[r2SCAN+rVV10 with HSE06 band edges] orthorhombic Rb2AgNbS4 (Fddd, orthorhombic), point defect F_S: unpaired electron number in the q = +1 state = 0.00, unpaired electron number in the q = 0 state = 1, unpaired electron number in the q = -1 state = 0.00
[r²SCAN] tetragonal Co4Si (I4/m, tetragonal), (101) surface, top layer Co, then Co, Co and Co: WF = 4.51 eV
[r²SCAN] wurtzite aluminum nitride (P63mc, hexagonal), Y_Al–Li_Al pair: pairing energy (Li_Al^- + Y_Al^0 -> (Li_Al-Y_Al)^-, energy released on pairing) = 0.31 eV, pairing energy (Li_Al^2- + Y_Al^0 -> (Li_Al-Y_Al)^2-, energy released on pairing) = 0.18 eV
[r2SCAN+rVV10 with HSE06 band edges] monoclinic octachloronaphthalene (P21/c, monoclinic), point defect V_C, Wyckoff 4e, x = 0.34, y = 0.06, z = 0.3, equilibrated with the competing phases the compound would decompose into: defect formation energy at the valence band maximum (q = 0) = 1.62 eV, defect formation energy at the valence band maximum (q = -1) = 2.90 eV, defect formation energy at the valence band maximum (q = -2) = 6.01 eV
[r²SCAN] orthorhombic Zr6O2N (Pnnm, orthorhombic), (001) surface, top layer Zr2O, then Zr2N: WF = 2.94 eV
[DD-RSH-CAM] tetragonal SrSnO3 (I4/mcm), interstitial Sn (remark: further charges may be stable): (4+/2+) charge transition level above the VBM = 3.13 eV, (4+/2+) charge transition level below the CBM = 1.68 eV, (2+/+) charge transition level above the VBM = 4.76 eV, (2+/+) charge transition level below the CBM = 0.05 eV, (+/0) charge transition level above the VBM = 4.80 eV, donor ionization energy (+/0) = 0.01 eV
[r2SCAN with HSE06 band edges] orthorhombic MgCoBO4 (Pnma, orthorhombic), point defect Co_i: ZPL for capture of a valence-band hole (initial charge state +1) = 2.42 eV, structural relaxation energy after a defect of charge +1 captures a hole = 0.47 eV, mean phonon energy Eph for capture of a hole by the +1 charge state = 86 meV, lower limit on the Huang–Rhys factor for hole capture by a center of charge +1 = 5.4, ΔEb (classical, nonradiative hole capture, q = +1) = 2.03 eV, emission maximum assuming radiative hole capture by a center of charge +1 = 1.95 eV
[r²SCAN] cubic GdAg2In (Fm-3m, cubic), (111) surface, top layer half a layer of Ag, then Gd: WF = 3.34 eV
[r²SCAN] monoclinic GdTa3O9 (P21/m, monoclinic), (10-2) surface, top layer 2 O, then 2 O and O, from the bulk band edges: electron affinity χ = 4.03 eV
[r2SCAN with HSE06 band edges] orthorhombic P4ON6 (Pnnm, orthorhombic), point defect S_N, Wyckoff site 8h, x = 0.18, y = 0.88, z = 0.3 (remark: further charges may be stable): ZPL for capture of a valence-band hole (initial charge state -1) = 3.17 eV, structural relaxation energy after a defect of charge -1 captures a hole = 1.23 eV, mean phonon energy Eph for capture of a hole by the -1 charge state = 66 meV, lower limit on the Huang–Rhys factor for hole capture by a center of charge -1 = 18.6, ΔEb (classical, nonradiative hole capture, q = -1) = 0.76 eV, emission maximum assuming radiative hole capture by a center of charge -1 = 1.94 eV
[r2SCAN with HSE06 band edges] tetragonal ordered Mg0.25Zn0.75S (I-42m, tetragonal), point defect S_Zn, Wyckoff 4d, x = 0, y = 0.5, z = 0.25, most favourable chemical potentials for this defect (remark: further charges may be stable): midgap formation energy = 2.28 eV
[r2SCAN with HSE06 band edges] orthorhombic LiVO2(TeO3) (P212121, orthorhombic), point defect Si_V: emission FWHM at 300 K for electron capture in charge state 0 = 0.71 eV
[r²SCAN] SrAl4O7 (C2/c), (001) surface, ending in O over O and O: vertical relaxation of surface oxygen (negative towards the centre of the slab) = -0.23 Å
[HSE] zinc-blende gallium phosphide, H_i–H_i pair: pairing energy (H_i^- + H_i^+ -> (H_i-H_i)^0, energy released on pairing) = 2.26 eV
[r²SCAN] monoclinic hafnium oxide, Sn_Hf–Al_Hf pair: ΔE relative to the closest pair (lowest found, q = -1, d = 4.54 Å) = 0.06 eV
[r²SCAN] 12R-Ba4ZrRu3O12, point defect V_Ba^0, Wyckoff position 6c at (0, 0, 0.13), Ba-rich limit: energy of formation with atoms fixed at their unrelaxed positions = 7.14 eV, net magnetic moment change Δμ = 2 Bohr magnetons
[r²SCAN] orthorhombic Dy2CuGe6 (Amm2, orthorhombic), (001) surface, top layer Dy, then Ge: WF = 2.49 eV
[r2SCAN+rVV10] rock-salt lead telluride (Fm-3m, cubic), (111) surface, top layer half a layer of Te, then Pb: vertical relaxation of surface tellurium (negative towards the centre of the slab) = 0.03 Å
[r²SCAN] A15 Nb3Ga, (110) surface, top layer Nb, then Nb and Nb: WF = 3.61 eV
[PBE0] monoclinic ordered Hf0.5Zr0.5O2 (Pc, monoclinic), Mg_Hf–Ga_Hf pair, alloy with ordered site occupancy (remark: the host may rearrange around Ga_Hf–Mg_Hf(-1); the host may rearrange around Mg_Hf(0)): pairing energy (Ga_Hf^- + Mg_Hf^0 -> (Ga_Hf-Mg_Hf)^-, energy released on pairing) = 0.67 eV
[r2SCAN+rVV10 with HSE06 band edges] rhombohedral PtO2N2 (R-3m, rhombohedral), point defect H_i: unpaired electron number in the q = +1 state = 0.00, unpaired electron number in the q = 0 state = 1, unpaired electron number in the q = -1 state = 0.00
[r2SCAN+rVV10 with HSE06 band edges] triclinic ZnIn2Se2S2 (P1, triclinic), point defect V_In, 1a (0.5, 0.49, 0.0): unpaired electron number in the q = +3 state = 0.00, unpaired electron number in the q = +2 state = 1, unpaired electron number in the q = +1 state = 0.00, unpaired electron number in the q = -1 state = 0.00, unpaired electron number in the q = -2 state = 1, unpaired electron number in the q = -3 state = 0.00
[r²SCAN] hexagonal Ba3YIr2O9 (P63/mmc, hexagonal), (10-10) surface, top layer half a layer of Ba2Y2, then O: mean of the two principal surface stresses (tension positive) = 0.6 N/m
[r²SCAN] orthorhombic Al4SnO7 (Pmn21, orthorhombic), (210) surface, top layer AlO3, then Al, from the bulk band edges: ionization potential = 7.10 eV
[r2SCAN with HSE06 band edges] schafarzikite-type MgSb2O4, point defect Li_Mg (remark: further charges may be stable): acceptor ionization energy (0/-) = 0.77 eV, (0/-) charge transition level below the CBM = 2.65 eV
[r²SCAN] c-silicon, Ge_Si–Ge_Si pair: pairing energy (Ge_Si^0 + Ge_Si^0 -> (Ge_Si-Ge_Si)^0, energy released on pairing) = 0.00 eV
[HSE] macedonite (lead titanate), point defect V_O, site multiplicity 1, Wyckoff letter b, coordinates 0.5, 0.5, 0.84 (remark: further charges may be stable): emission FWHM at 300 K for hole capture in charge state +1 = 0.75 eV
[r2SCAN with HSE06 band edges] X1-LSO, point defect N_O, on the 4e position, fractional coordinates 0.29, 0.06, 0.3: (+/0) charge transition level above the VBM = 1.32 eV, donor ionization energy (+/0) = 5.02 eV, acceptor ionization energy (0/-) = 2.29 eV, (0/-) charge transition level below the CBM = 4.06 eV
[r²SCAN] cubic Ca3Ni4In4 (I-43m, cubic): atomic volume = 21.1 Å^3/atom
[r2SCAN+U] CrWO4 (Cmmm), (111) surface, ending in 2 O over CrW: specific surface energy = 1.55 J/m2
[r²SCAN] orthorhombic CaCu2O4 (Pmna, orthorhombic), (111) surface, top layer O, then Cu, from the bulk band edges: electron affinity χ = 5.27 eV
[r2SCAN with HSE06 band edges] monoclinic SrSn(PO4)2 (C2/c, monoclinic), point defect O_i: (2+/+) charge transition level above the VBM = 0.23 eV, (2+/+) charge transition level below the CBM = 5.60 eV, (+/0) charge transition level above the VBM = 1.67 eV, donor ionization energy (+/0) = 4.16 eV, acceptor ionization energy (0/-) = 3.40 eV, (0/-) charge transition level below the CBM = 2.43 eV